First-principles data

[rev-vdW-DF2] 4H-SiC(0001) surface with 1 ML OH (one per outermost Si atom), ordered monolayer of the silanetriol C11H27NO3Si (O-H* + R-Si(OH)3 → O-Si(OH)2R* + H2O, R = 11-aminoundecyl), molecular coverage 4.07 nm⁻², 1 per periodic cell (remark: not checked against measurements; on the hexagonally stacked one of this polytype's two terraces; the silanes aren't cross-linked): ΔE_rxn per molecule (vs uncoated surface + gas, negative if favourable) = -1.34 eV, energy change per unit area on reaction of the gas with the uncoated surface (negative if energy is released) = -5.5 eV/nm²
[optB88-vdW on rev-vdW-DF2 geometries] pristine Ta(110), ordered monolayer of the carboxylic acid C13H23F3O2 (R-COOH → RCOO* + ½ H2, R = 12,12,12-trifluorododecyl), molecular coverage 3.26 nm⁻², 1 per periodic cell (remark: not checked against measurements; a carboxylate has bent over, and binds through its carbon too): ΔE_rxn per molecule (vs uncoated surface + gas, negative if favourable) = -5.16 eV
[optB88-vdW on rev-vdW-DF2 geometries] uncoated hexagonal La₂O₃ (0001), ordered monolayer of the thiol C18H38S (R-SH → RS* + H*, R = octadecyl, H* on a surface anion), molecular coverage 3.74 nm⁻², 2 per periodic cell (remark: not checked against measurements; includes a rearrangement of the surface): ΔE_rxn per molecule (vs uncoated surface + gas, negative if favourable) = -3.38 eV
[r²SCAN+rVV10 on rev-vdW-DF2 geometries] pristine Au(111), ordered monolayer of the phosphonic acid C11H26NO3P (R-PO(OH)2 → RPO3H* + ½ H2, R = 11-aminoundecyl), molecular coverage 3.43 nm⁻², 1 per periodic cell (remark: not checked against measurements; without the herringbone reconstruction): ΔE_rxn per molecule (vs uncoated surface + gas, negative if favourable) = -1.49 eV, φ (uncoated substrate) = 5.26 eV
[r²SCAN+rVV10 on rev-vdW-DF2 geometries] pristine Ag(111), ordered monolayer of the thiol C6HF5S (R-SH → RS* + ½ H2, R = pentafluorophenyl), molecular coverage 3.97 nm⁻², 2 per periodic cell (remark: not checked against measurements; without the metal adatoms that real thiolates bind): ΔE_rxn per molecule (vs uncoated surface + gas, negative if favourable) = -1.24 eV
[BEEF-vdW on rev-vdW-DF2 geometries] bare Cu(110), ordered monolayer of the amine C4H11N (R-NH2 → RNH2*, R = butyl), 4.46 molecules per nm², 2 per cell (remark: not checked against measurements; a thicker slab binds a little more weakly): ΔE_rxn per molecule (vs uncoated surface + gas, negative if favourable) = -0.70 eV
[r²SCAN+rVV10 on rev-vdW-DF2 geometries] bare TiC(100) surface, ordered monolayer of the amine C12H27N (R-NH2 → RNH2*, R = dodecyl), molecular coverage 3.57 nm⁻², 1 per periodic cell (remark: not checked against measurements): ΔE_rxn per molecule (vs uncoated surface + gas, negative if favourable) = -1.93 eV, φ (uncoated substrate) = 4.56 eV
[r²SCAN+rVV10 on rev-vdW-DF2 geometries] pristine Al(111), ordered monolayer of the thiol C6H5F9S (R-SH → RS* + ½ H2, R = 1H,1H,2H,2H-perfluorohexyl), molecular coverage 2.9 nm⁻², 1 per periodic cell (remark: not checked against measurements; a thicker slab binds a little more weakly): ΔE_rxn per molecule (vs uncoated surface + gas, negative if favourable) = -1.59 eV